Computed values

A vacancy on the oxygen sublattice in wurtzite ZnO in P6_3mc, no. 186 (net magnetization 0 μB (q = +2), 1 μB (q = +1)) was studied in HSE06 (remark: one charge is never the lowest (negative U); from an extrapolated curve; such values missed their lab check), where its relaxation energy in charge state +1, from the equilibrium geometry of charge state +2 equals 1.05 eV and its mean number of phonons emitted (Huang–Rhys factor) on relaxing in charge state +1 from the charge +2 geometry equals 58. Within HSE06, Hf on In's site in InAl7N8 in Cm (an ordered alloy, with the pure elements as reservoirs) (remark: a hybrid suits this metal reservoir poorly; not checked against measurements) is found to have a defect formation energy with E_F halfway between the VBM and CBM of -3.50 eV, an equilibrium charge state for a mid-gap Fermi level of 1 e and a defect formation energy at the valence band maximum (q = +1) of -5.78 eV.